Calculated properties

compound & space group & functional & remark & energy of mixing from Nb3Pt and Zr3Pt in the Pm-3n structure [meV/atom] \\
\hline
rhombohedral intermetallic Zr$_3$Nb$_3$Pt$_2$ & R32, no. 155 & PBEsol & doubtful & -7.140 \\